According to MACE-MPA-0 (machine-learned potential), Mg$_{3}$Y$_{2}$Sc (No. 123) has a ΔE$_{f}$ of -0.1 eV per atom.